{"formula": "the gas-phase abstraction Al(CH3CH(CH3)O)(CH3)2 + Cl → Al(CH3CH(CH2)O)(CH3)2 + HCl", "xc": "ωB97X-D3(BJ)", "length of the first reactant's carbon–hydrogen bond undergoing reaction [Å]": 1.10, "C–H Mayer bond order in the first reactant (reacting bond)": 0.97, "Hirshfeld charge of Al in the first reactant [e]": 0.61, "q_Hirshfeld(C) at the reaction site in the first reactant [e]": -0.12}
{"formula": "reaction HiPr-amd* → iPr-amd* + H* on Al-terminated Ni2Al3(10-11)", "case": "HiPr-amd: N,N'-diisopropylacetamidine, iPr-amd: N,N'-diisopropylacetamidinate", "xc": "harmonic transition-state theory on optB88-vdW//rev-vdW-DF2", "remark": "the same calculation in rev-vdW-DF2 missed its lab check on barriers", "log10 of the forward rate coefficient in s⁻¹ at 200 °C": 5.1, "log10 of the forward rate coefficient in s⁻¹ at 300 °C": 6.6, "log10 of the forward rate coefficient in s⁻¹ at 400 °C": 7.7, "log10 of the reverse reaction rate per site in s⁻¹ at unit coverages and 300 °C": -1.9, "log10 of the reaction probability per gas-surface collision at 300 °C": 0.0}
{"formula": "m-HfO2", "case": "defect pair of C on the O site and La on the Hf site, charge 0, spin 1/2, on the O site with 4 Hf at a mean 2.20 Å, about C1 symmetry, nucleus: O with 3 Hf at 2.02 to 2.14 Å, 4.49 Å from the atom with the most spin", "xc": "PBEsol on HSE06 geometries", "isotropic ¹⁷O hyperfine constant A_iso [MHz]": -11.5, "¹⁷O anisotropic hfi parameter (A∥ − a)/2 [MHz]": -2.82, "¹⁷O nuclear quadrupole coupling e²Qq/h [MHz]": -0.87, "∫(ρ↑ − ρ↓) dV over the atom's Voronoi cell [electrons]": 0.018}
{"formula": "HfSiO4", "sg": "I41/amd", "case": "N on O's site, net spin 1 μB at charge +2 and 0 μB at charge +1, in a metastable form at charge +2", "xc": "HISS", "remark": "one charge is never the lowest (negative U); the same atoms are lower as another defect; the spin is unsure; such values missed their lab check", "vertical PL energy, conduction band electron captured by the defect at q = +2 [eV]": 5.03, "vertical defect-to-conduction-band transition energy, initial charge +1 [eV]": 8.18, "vertical hole photoionization energy of the defect in charge state +2 [eV]": 3.17}
{"formula": "amorphous In-Ga-Zn oxide (In:Ga:Zn = 2:3:1)", "case": "Ga atom (bonded to 4 O; 2.90 Å from the defect) at interstitial H (charge +1; as a hydroxyl; nearest metals Ga at 2.4 Å, Ga at 2.5 Å, Ga at 2.9 Å, Ga at 2.9 Å and In at 3.4 Å)", "xc": "LAK on r2SCAN geometries", "remark": "such values missed their lab check; a learned potential made the glass", "nuclear quadrupole coupling constant C_Q of ⁷¹Ga [MHz]": 25.4}
{"formula": "amorphous In-Ga-O with In:Ga = 1:2", "case": "O atom (bonded to 1 In and 2 Ga; 3.16 Å from the defect) at interstitial H (charge -1; as H on metal; nearest metals Ga at 1.7 Å, In at 1.9 Å, Ga at 3.0 Å, Ga at 3.3 Å and In at 3.3 Å)", "xc": "r²SCAN", "remark": "not checked against measurements; a learned potential made the glass; usually not the lowest form at this charge; without the cell's charged background, about 0.2 eV higher per unit of positive charge; with the core hole its sign may differ", "O 1s BE shift (initial state only) vs. mean O BE of the defect-free film [eV]": -0.33, "initial-state oxygen 1s core-electron binding energy minus that of the same atom without the defect [eV]": -0.28}
{"formula": "SiH3SiH2(ads) on Mo3Si(110) with Si termination and a precoverage of 8.9 Si/nm²", "case": "slab cell with a surface area of 1.35 nm²", "xc": "rev-vdW-DF2", "remark": "this method missed its lab check on clean surfaces", "E_form using SiH4 gas and H2 gas as references [eV]": -0.87}
{"formula": "CdTe (F-43m) with N on 6.25% of the Te sites (9.0×10²⁰ cm⁻³)", "case": "periodic array of neutral dopants, at the undoped r2SCAN+rVV10 lattice, no spin-orbit coupling", "xc": "LAK on r2SCAN geometries", "remark": "not checked against measurements", "depth of EF below the valence-band edge for rigid undoped-host bands with the same hole count [eV]": 0.197, "rigid-band DOS at EF of the host at the same p-type carrier concentration [per eV per cm³]": 7.2e+21}
{"formula": "reaction Cu(hfac)(cod)* → Cu(hfac)* + cod* on Al/Cu-terminated θ-CuAl2(101)", "case": "cod: 1,5-cyclooctadiene, hfac: hexafluoroacetylacetonate", "xc": "RPBE//rev-vdW-DF2", "remark": "this method puts whole depositions too far uphill", "ΔE_rxn (species adsorbed separately) [eV]": -0.46}
{"formula": "α-cristobalite SiO2(101) with 4.9 single silanols per nm²", "case": "band of the antisymmetric Si-O stretch of O bonded to two Si (mixed with the rock of CH3 bonded to N; one mode per cell) at the reacting site after the step O-SiMe3* + SiH(NMe2)3 → O-SiH(NMe2)2* + SiMe3(NMe2) (earlier: SiMe3(NMe2) binds at O-H and loses NMe2 as HNMe2), 1.6 nm² cell", "xc": "GGA-PBEsol", "remark": "the product may have lower forms", "avg. bond length (stretching bonds) [Å]": 1.630}
{"formula": "Al/Al(111), single adatom at a B-type step with alternating Al and Ge edge atoms", "xc": "transition-state theory on RPBE with r2SCAN+rVV10's prefactor", "remark": "the same calculation in r2SCAN+rVV10 missed its lab check on barriers; the adatom is metastable, as it's lower once it enters or rearranges the surface; the added element's arrangement is assumed", "downhill hop rate across the step edge, per path, 25 °C [s⁻¹]": 4.8e+10, "downhill hop rate across the step edge, per path, 100 °C [s⁻¹]": 1.1e+11}
{"formula": "the reaction Ir(EtCp)(chd)* → Ir(cyclo[C(CHCH3)CHCHCHCH])(chd)* + H* on Ir(111) precovered with 5.6 NH per nm²", "case": "1.61 nm² cell, chd: 1,3-cyclohexadiene", "xc": "harmonic transition-state theory on r2SCAN+rVV10//rev-vdW-DF2", "remark": "the same calculation in rev-vdW-DF2 missed its lab check on clean surfaces' barriers; the layer rearranges into a lower form than its reference; the barrier may be too high, as the path starts above the reactants' lowest state; counts from the reactant's rearranged layer; the top may be too high, as its layer is in a higher form than the reactant's; the search may have missed a lower arrangement of the layer; may be too fast, as any rise to the separated fragments isn't counted", "log10 of the forward rate coefficient in s⁻¹ at 200 °C": -0.2, "log10 of the forward rate coefficient in s⁻¹ at 300 °C": 2.0, "log10 of the forward rate coefficient in s⁻¹ at 400 °C": 3.6}
{"formula": "gaseous GeMe(NH2)", "case": "name: amido(methyl)germanium", "xc": "G0W0@ωB97X-D3(BJ)//ωB97X-D3(BJ)", "binding energy of occupied level 1 counted down from the HOMO, degenerate levels counted once [eV]": 8.6, "binding energy of occupied level 2 counted down from the HOMO, degenerate levels counted once [eV]": 10.2, "binding energy of occupied level 3 counted down from the HOMO, degenerate levels counted once [eV]": 11.9, "binding energy of occupied level 4 counted down from the HOMO, degenerate levels counted once [eV]": 14.0, "binding energy of occupied level 5 counted down from the HOMO, degenerate levels counted once [eV]": 16.6, "binding energy of occupied level 6 counted down from the HOMO, degenerate levels counted once [eV]": 16.7}
{"formula": "α-Al2O3", "sg": "R-3c", "case": "C on Al's site next to Zn on Al's site, charge -1, spin 1/2, about C1 symmetry, nucleus: O with 1 C at 1.36 Å, 1 Zn at 2.02 Å and 2 Al at 2.06 to 2.15 Å, 1.36 Å from the atom with the most spin", "xc": "HSE", "¹⁷O A-tensor eigenvalue of smallest magnitude [MHz]": -0.80, "¹⁷O HFC principal value Aii (second largest in magnitude) [MHz]": -3.33, "¹⁷O A-tensor eigenvalue of largest magnitude [MHz]": -45.2, "core-polarisation term of the isotropic ¹⁷O HFCC [MHz]": 8.75}
{"formula": "clean Ge(001)-2×1", "case": "reaction Si3H8(g) → SiH(SiH3)2* + H* (dissociative adsorption; SiH(SiH3)2 goes to the Sn atom and H to the Ge atom) at neighbouring atoms of two dimers in one row (bare Ge and bare Sn), 2.56 nm² cell", "xc": "RPBE//r2SCAN+rVV10", "remark": "r2SCAN+rVV10 missed its lab check on barriers; a state with two lone dangling bonds may have a lower, spin-polarized form", "activation barrier relative to the adsorbed state [eV]": 0.38, "TS energy vs. separated reactants [eV]": 0.89, "ΔE‡_rev [eV]": 1.09, "Ea,overall (largest energy increase from any state to a later one) [eV]": 0.89}
{"formula": "bare IrO2(110)", "case": "etch step *OH + *OH → *O + H2O(g) (H2O forming from OH and a neighbouring OH; once the site has reacted with 2 HF), 1.20 nm² cell", "xc": "r2SCAN+rVV10", "remark": "not checked against measurements; other bonds change too; the initial surface may have a lower form", "surface reaction energy before product desorption [eV]": 1.25}
{"formula": "unpassivated Pt(111) surface", "case": "reaction W(CO)6 → W(CO)5* + CO* (dissociative adsorption), in-plane supercell area 1.07 nm²", "xc": "rev-vdW-DF2//r2SCAN+rVV10", "remark": "not checked against measurements; its electronic state is in doubt", "adsorption energy before reaction, E(adsorbed) − E(separated) [eV]": -2.11, "reaction energy with the separated reactants as the zero of energy, to the product [eV]": -3.12, "reaction energy relative to the separated reactants, product at the best site found [eV]": -3.30}
{"formula": "amorphous InGaZnO4 quenched at 270 K/ps", "case": "O atom (neighbours Zn at 1.99 Å (which has 4 O), In at 2.03 Å (4 O), In at 2.09 Å (6 O)), no defects, quench #7, broadening = 1 eV, energy calibrated to expt. ZnO peak", "xc": "r2SCAN with a full core hole", "remark": "not checked against measurements; a learned potential made the glass", "peak absorption cross section at the oxygen K edge (1st peak out of 3) [Mb]": 0.73, "O K-edge absorption cross section at the 2nd of 3 peaks [Mb]": 0.99, "O K-edge absorption cross section at the 3rd of 3 peaks [Mb]": 0.76}
{"formula": "N-decorated V_O near the interface between SiO2 and the polar Al0.25Ga0.75N surfaces", "case": "1.0 Å inside a-SiO2, from interface 1, the metal face (0001) of Al0.25Ga0.75N against SiO2", "xc": "r²SCAN", "remark": "one site in one model; includes a wider rearrangement of the stack; not checked against measurements", "binding energy of N relative to a free N atom (positive if bound), charge state +2 before and after binding [eV]": 2.91, "Eb vs. free N atom (EF = EV of Al0.25Ga0.75N, positive when bound) [eV]": 2.91, "nitrogen binding energy referenced to the isolated atom (Fermi energy at the center of the Al0.25Ga0.75N bandgap, positive if favorable) [eV]": 4.83}
{"formula": "decomposition of Al(Me-amd)I2* to AlI2* + Me-amd* on the Al-terminated (100) face of NiAl", "case": "Me-amd: N,N'-dimethylacetamidinate", "xc": "harmonic transition-state theory on RPBE//rev-vdW-DF2", "remark": "a bond is so stretched that an adsorbate may be little more than its pieces; the surface itself rearranges; only an estimate, as no saddle converged; further bonds break past the saddle", "log10 of the forward rate coefficient in s⁻¹ at 200 °C": 1.3, "log10 of the forward rate coefficient in s⁻¹ at 300 °C": 3.2, "log10 of the forward rate coefficient in s⁻¹ at 400 °C": 4.5}
{"formula": "reaction Pt(CH3)3(Cp)* → Pt(cyclo[CCHCHCHCH])(CH3)3* + H* on Si-terminated PtSi(011) (axes b < a < c) precovered with 3.8 N(CH3)2 per nm²", "case": "slab cell with a surface area of 1.58 nm²", "xc": "optB88-vdW//rev-vdW-DF2", "remark": "the same calculation in rev-vdW-DF2 missed its lab check on clean surfaces' barriers; it binds differently on the clean surface", "difference in gas-referenced transition-state energy between the covered and clean surfaces (covered − clean) [eV]": 0.55}
{"formula": "reaction Rh(hfac)(CO)2* → Rh(hfac)(CO)* + CO* on Rh(211) precovered with 10.1 H per nm²", "case": "1.78 nm² cell, hfac: hexafluoroacetylacetonate", "xc": "rev-vdW-DF2", "remark": "this method missed its lab check on clean surfaces' barriers; it binds differently on the clean surface", "difference in gas-referenced transition-state energy between the covered and clean surfaces (covered − clean) [eV]": 0.89}
{"formula": "the reaction SiHI2* → SiI2* + H* on Si-terminated HfSi(210) (axes b < c < a)", "xc": "harmonic transition-state theory on r2SCAN+rVV10//rev-vdW-DF2", "remark": "the same calculation in rev-vdW-DF2 missed its lab check on barriers", "log10 of the reverse reaction rate per site in s⁻¹ at unit coverages and 300 °C": 9.6}
{"formula": "(0001) face of wurtzite-structure ZnO after hydroxylation, carrying 5.6 OH bridges per nm²", "case": "C atom (in C3H9Sn; bonded to 3 H and Sn; one of 3 alike) of the adsorbed product of the step O-H* + SnMe4 → O-SnMe3* + CH4, adsorption density 0.92 nm⁻²", "xc": "PBEsol ΔSCF on r2SCAN+rVV10 geometries", "remark": "not checked against measurements; the slab has an unscreened polarization field; the product may have lower forms", "core-level C 1s binding-energy shift (relative to C bonded to 3 H and Sn in gaseous SnMe4) [eV]": -1.39}
{"formula": "oxygen-vacancy–hydrogen complex near the interface of an amorphous Hf0.5Zr0.5O2 film on amorphous SiO2", "case": "depth in a-Hf0.5Zr0.5O2 = 1.2 Å, relative to interface 1", "xc": "r²SCAN", "remark": "one site in one model; a metastable level in HSE06; the passivant doesn't stay bonded at the defect; the same calculation in HSE06 missed its lab check", "ε(+2/+1) − E_VBM, a-Hf0.5Zr0.5O2 [eV]": 0.81}
{"formula": "first transition state in the aqueous cleavage of the In-O bond of In(OH)2(H2O)-OGa(OH)2(H2O) (a cluster model of an oxide of In, Ga, Zn or Sn, such as IGZO or ITO) by oxalic acid", "case": "3 further explicit waters, etchant at 1 mol/L, a path on which the metal first binds the new group; at this point: In-O forms and H transfer", "xc": "B3LYP-D4/C-PCM", "In–O distance to the leaving group [Å]": 2.093, "modulus of the imaginary frequency ωi [1/cm]": 78, "internuclear distance of the nascent In–O bond [Å]": 2.926, "angle θ between the incipient bond and the bond to the leaving group (LG) [°]": 80}
{"formula": "cubic ZnS (F-43m) containing 4.0×10²⁰ cm⁻³ substitutional I on S sites (1.56% site fraction)", "case": "neutral dopants in a periodic supercell, undoped r2SCAN lattice parameters, without SOC", "xc": "r²SCAN", "remark": "not checked against measurements", "zone-folding-corrected Fermi velocity ratio vF(doped)/vF(undoped band)": 0.99, "spectral weight of the unfolded band at the Fermi surface [%]": 95, "I-projected weight of the band at EF [%]": 0.4, "fraction of the band on the replaced host atom prior to doping, at the Fermi surface [%]": 0.9}
{"formula": "aqueous cleavage of the Si-F bond of Si(OSiH3)3-F (a cluster model of fluorinated SiO2) by H3PO4", "case": "3 additional explicit water molecules, 1 M etchant, associative mechanism", "xc": "LC-ωPBE-D3(BJ)/SMD//B3LYP-D4", "remark": "this method missed its lab check", "free energy ΔG of the reaction intermediate referenced to infinitely separated reactants (adduct, 25 °C) [kJ mol⁻¹]": 35.9}
{"formula": "RuCl2(CO)3 adsorbate on the Al termination of RuAl(100) with an existing CH3 adlayer (5.6 CH3 nm⁻²)", "case": "slab cell with a surface area of 1.07 nm²", "xc": "r2SCAN+rVV10//rev-vdW-DF2", "remark": "the same calculation in rev-vdW-DF2 missed its lab check on clean surfaces; the layer rearranges into a higher form than its reference, and a lower one may exist; an adsorbed state may be short-lived; it may split as it lands; it binds differently on the clean surface", "adsorption energy difference from the bare surface (positive if weaker) [eV]": 1.60}
{"formula": "gas-phase reaction MoO2(NH2)Cl + NH3 → MoO2(NH2)2 + HCl", "xc": "r2SCAN-D4//ωB97X-D3(BJ)", "remark": "the same calculation in ωB97M-V missed its lab check on activation energies; the saddle lies below the separated products", "activation enthalpy at 298 K relative to the separated reactants on the singlet surface [kJ mol⁻¹]": 44.5}
{"formula": "an adatom of N on free-standing monolayer 1T-ZrSe2", "xc": "rev-vdW-DF2", "remark": "the same atoms are lower as another defect; not checked against measurements", "zero-charge defect formation energy, N2 gas reservoir [eV]": 2.77}
{"formula": "gas-phase dissociative electron attachment e⁻ + VCl3(OtBu) → VCl2(OtBu)⁻ + Cl", "xc": "PBE0-D3(BJ)//ωB97X-D3(BJ)", "remark": "not checked against measurements", "thermodynamic threshold energy at 0 K [eV]": 1.14}